## AlN(10-10) slab with a single H adsorbed on every top-layer N and a single OH on every top-layer Al, band of the antisymmetric Al-N stretch of NH bonded to three Al (one mode per cell) at the reacting site before the step O-H* + HfCl4 → O-HfCl3* + HCl, lateral cell size 0.9 nm²
r²SCAN+rVV10 results
remark: not checked against measurements; less sure, as it couples to atoms that were held
infrared intensity (per cell, field normal to the surface): 0.6 km/mol

## silicon (111) surface with one OH bonded to every outermost atom, surface O atom (bonded to H and Si, and to Zr of the adsorbate; donating an H bond to Cl; level with the adsorbate-free surface's top heavy atom) beside reacted ZrCl4 (split into Cl3Zr (on O) and Cl (with no bond to the surface)), 0.87 nm⁻² coverage
r²SCAN on r²SCAN+rVV10 geometries results
remark: an idealized termination; other products may be lower
Bader charge of O (ground state): -1.48 e
Bader charge of O (with the core hole, counting its charge): -0.90 e

## vapor-phase elimination of atomic Cl from TaCl5(OH2) to give TaCl4(OH2)
CCSD(T)//ωB97X-D3(BJ) results
remark: not checked against measurements
bond dissociation energy at 0 K: 3.66 eV

## wurtzite GaN [P63mc], As on N's site next to Li on Ga's site, charge +1, spin 1/2, about C1 symmetry, nucleus: Ga with 3 N at 1.91 to 1.94 Å and 1 As at 2.46 Å, 2.46 Å from the atom with the most spin
DD-PBE0 on HSE06 geometries results
remark: a lower, rearranged state exists
quadrupole coupling eQVzz/h of ⁶⁹Ga: 30.2 MHz
net spin on the atom (in its Voronoi cell): 0.051 electrons

## magnesium oxide [No. 225], substitutional titanium impurity at the magnesium site adjacent to interstitial hydrogen (Ti_Mg–H_i), charge -1, C3v symmetry, local vibrational mode: the 2nd highest of 2, 2-fold degenerate
DFT (r2SCAN) results
isotope shift of the harmonic wavenumber (D in place of the defect's H): -455.3 cm-1
harmonic H/D wavenumber ratio (D in place of the defect's H): 1.391

## Hf-site Ga near the a-HfO2/a-InGaZn4O7 interface, within a-HfO2, 1.0 Å beyond interface 1, first shell of 7 O
hybrid DFT (HSE06) results
remark: one site in one model; this method missed its lab check
isotropic O-17 hyperfine coupling of the atom with the most spin (charge state 0): -51.9 MHz

## the reaction MoF6* + SiH3* → MoF5* + SiH3F* on Si-terminated Mo5Si3(110)
RPBE//rev-vdW-DF2 results
remark: this method puts whole depositions too far uphill
reaction energy (each species adsorbed separately): -0.71 eV

## bixbyite In2O3 [Ia-3], Mo on In's site next to Si on In's site, charge +2, spin 1, on the In site with 6 O at a mean 2.19 Å and the In site with 6 O at a mean 2.19 Å, about C1 symmetry, nucleus: Si with 4 O at 1.68 to 1.70 Å, part of the defect, 3.38 Å from the atom with the most spin
PBEsol on HSE06 geometries results
remark: the isotropic part lacks core polarization
isotropic ²⁹Si hyperfine coupling a: -4.15 MHz
axial ²⁹Si hyperfine coupling b (A∥ = a + 2b): -0.27 MHz

## polar orthorhombic Hf0.5Zr0.5O2 (space group Pca2_1) with 6.25% of the cations replaced by Al and 3.12% of the anions replaced by Cl, zero stress, single Hf15Zr15Al2O62Cl2 SQS, single domain, axis 1 ∥ long axis, axis 3 ∥ P (fluorite reference)
DFT-LDA results
remark: not checked against measurements; uncertain, as one strain is very soft
piezoelectric constant d33: -3.2 pm/V
piezoelectric constant d31: -3.9 pm/V
piezoelectric constant d32: -2.7 pm/V
piezoelectric constant d15: -4.4 pm/V
piezoelectric constant d24: 6.9 pm/V

## amorphous H12Si108 (a-Si:H, 10 at.% H), reaction Si-Si + HCl → Si-Cl + H-Si of one molecule with one Si-Si bond, at one typical 2.29 Å bond, attacked Si bonded to 1 H and 3 Si, leaving Si bonded to 4 Si at 103°, 113° and 123° to the bond
r²SCAN+rVV10 results
remark: a learned potential made the glass; some cells of the glass have a lower form; the attacked bond doesn't fully break
zero-point correction to the transition-state energy (relative to the free gas and the empty glass): -0.04 eV

## rock salt AlN with Mg on 6.25% of the cation sites and Mo on 2.08% of the cation sites, stress-free, one quasi-random Al44Mg3MoN48 cell
HSE06 on r²SCAN+rVV10 geometries results
remark: not checked against measurements
highest filled level relative to the wurtzite phase's (aligned at the anions): 0.61 eV
lowest empty level relative to the wurtzite phase's (aligned at the anions): -0.03 eV

## rutile GeO2 [P42/mnm], vacancy on O's site, neutral, 1e20 defects/cm³, averaged over directions
r²SCAN + T-matrix and Boltzmann transport results
remark: this method missed its lab check; a lower structure may have been missed; this charge state may not be the stable one
lattice thermal conductivity at 300 K (free paths limited by boundaries to 20 nm): 13.0 W/(m K)
lattice thermal conductivity at 300 K (free paths limited by boundaries to 100 nm): 20.8 W/(m K)
lattice thermal conductivity at 300 K (free paths limited by boundaries to 1000 nm): 29.5 W/(m K)

## amorphous Ga-Zn oxide (Ga:Zn = 5:1), H atom (neighbours Ga at 1.74 Å (which has 4 O), Ga at 1.74 Å (4 O); nearest O at 2.39 and 2.39 Å) at an O vacancy holding two H (charge 0; as two H on metals; the missing O was bonded to 3 Ga; nearest metals Ga at 1.7 Å, Ga at 1.9 Å, Ga at 2.1 Å, Zn at 2.9 Å and Ga at 3.0 Å)
LAK on r²SCAN geometries results
remark: such values missed their lab check, which had only other elements; a learned potential made the glass
quadrupole coupling C_Q of ²H: 0.076 MHz
field-gradient asymmetry η: 0.06

## amorphous ZnSnO3, reaction Zn-O + H2O → Zn-OH + H-O of one molecule with one Zn-O bond, at one 2.01 Å bond picked for a low transition state, with the attacked Zn bonded to 4 O, and the leaving O to 2 Sn and 1 Zn at angles of 98° and 132° to the bond
rev-vdW-DF2 on r²SCAN+rVV10 geometries results
remark: barely checked against measurements; a learned potential made the glass; other bonds change too; probably about 0.2 eV too low, to judge by coupled cluster on molecules; the search is unsure in glasses with a metal
activation barrier (from the molecule's lowest state beside the bond): 0.48 eV

## a-GaZnO (Ga:Zn = 2:1), O vacancy holding two H (charge 0)
DFT (r2SCAN) results
remark: not checked against measurements; a learned potential made the glass; with the core hole its sign may differ
initial-state O 1s binding-energy shift (averaged over the O within 4 Å of the defect, relative to the same atoms without it, mean over 8 sites): 0.03 eV
initial-state O 1s binding-energy shift (averaged over the O within 4 Å of the defect, relative to the same atoms without it, lowest of 8 sites): -0.10 eV
initial-state O 1s binding-energy shift (averaged over the O within 4 Å of the defect, relative to the same atoms without it, highest of 8 sites): 0.28 eV
scatter (1σ) of the initial-state O 1s binding-energy shift (among 8 sites, each averaged over the O within 4 Å of the defect, relative to the same atoms without it): 0.12 eV

## an O vacancy holding one H in amorphous In-W oxide (In:W = 14:1), mean over sites, Fermi level at the conduction band minimum, against ½O2 and ½H2
HSE06 (relaxed in HSE06) results
remark: a learned potential made the glass; not checked against measurements; single trapped electrons weren't searched, and may be lower in hybrids
formation energy (charge +1): 2.68 eV

## bare α-quartz SiO2(0001), closed by siloxane bridges, reaction SiH2(NEt2)2 → SiH2(NEt2)* + NEt2* (dissociative adsorption), 1.44 nm² cell
HSE06-D3(BJ)//r²SCAN+rVV10 results
remark: one edge is a state of the slab's back; the saddle may be that of another motion
calculated gap of the thin slab with its surface states (at the transition state): 4.58 eV

## •N≡Al3 dangling bond with the N replaced by Se, near the interface of Al2O3 on Al0.25Ga0.75N(0001), d = 1.3 Å into Al0.25Ga0.75N, interface 2: N-polar Al0.25Ga0.75N(000-1)/Al2O3
HISS results
remark: one site in one model; not checked against measurements
passivation reaction energy (negative if exothermic) exchanging atoms with trigonal Se and N2 molecules (Fermi level at mid-gap of Al0.25Ga0.75N): -0.40 eV

## H interstitial in amorphous In-Ga-Zn-O (In:Ga:Zn = 1:1:4), average of all samples
HSE06 + transition-state theory with r²SCAN prefactors results
remark: a learned potential made the glass; the activation energy is too high, to judge by measurements
log10 of the defect's diffusivity in cm²/s (at 100 °C, Fermi level at the conduction band minimum, with trapping at charge -1): -16.3
log10 of the defect's diffusivity in cm²/s (at 200 °C, Fermi level at the conduction band minimum, with trapping at charge -1): -13.2

## a-HfAl2O5, reaction Al-O + HCl → Al-Cl + H-O of one molecule with one Al-O bond, at a 1.8 Å scissile bond chosen as representative, where the attacked aluminum has 5 O ligands and the leaving oxygen binds 2 Al and 1 Hf at 101° and 103° to the bond
r²SCAN+rVV10 results
remark: this method missed its lab check on reaction energies; a learned potential made the glass; other bonds change too; the search is unsure in glasses with a metal; the molecule falls apart with no barrier; the attacked bond doesn't fully break; includes a lasting rearrangement of the glass
free energy of reaction (each gas at 1 bar, 25 °C): 3.19 eV
free energy of reaction (each gas at 1 bar, 400 °C): 3.81 eV
free energy of reaction (each gas at 1 bar, 900 °C): 4.62 eV

## beta-silicon nitride, vacancy on the nitrogen sublattice adjacent to interstitial hydrogen (V_N–H_i), N site in a shell of 3 Si, mean radius 1.74 Å, charge states 0 and -1 with net moments of 0 μB and 1 μB respectively, the 0 state being metastable
DFT (r2SCAN) results
remark: one charge is never the lowest (negative U); such barriers missed their lab check, and real ones can be far lower
Marcus capture barrier (electron capture at charge 0): 0.03 eV
classical capture barrier from the configuration-coordinate curves (hole capture at charge -1): 1.85 eV
Marcus capture barrier (hole capture at charge -1): 0.57 eV

## hafnium nitride [No. 225], Rh in solid solution, Δμ_i ≤ 0 and vacancy E_f ≥ 0 as the only bounds on the rich limits, no limits from other compounds
RPBE on r²SCAN geometries results
remark: the same calculation in r2SCAN missed its lab check
equilibrium activation energy of diffusion by Hf vacancies, from its most stable site (Hf-rich): 3.56 eV
equilibrium activation energy of diffusion by N vacancies, from its most stable site (Hf-rich): 2.96 eV
equilibrium activation energy of diffusion by Hf vacancies, from its most stable site (N-rich): 2.61 eV
equilibrium activation energy of diffusion by N vacancies, from its most stable site (N-rich): 5.08 eV

## intermediate of the gas-phase ligand exchange Rh(EtCp)(CO)2 + AlH3 → RhH(CO)2 + AlH2(EtCp), singlet, with both the reactant and the product bonds
ωB97X-D3(BJ) results
Al-C distance (bond that the reaction forms): 2.11 Å
Al-C Mayer bond order (bond that the reaction forms): 0.85

## gaseous CoCp(NCMe), name: (acetonitrile)(cyclopentadienyl)cobalt
ωB97M-V//ωB97X-D3(BJ) results
remark: a ground state's spin is unsure
Co 3d share of the orbital emptied by vertical ionization: 77 %
N 2p share of the orbital emptied by vertical ionization: 10 %
C 2p share of the orbital emptied by vertical ionization: 8 %
root-mean-square radius of the orbital emptied by vertical ionization: 1.2 Å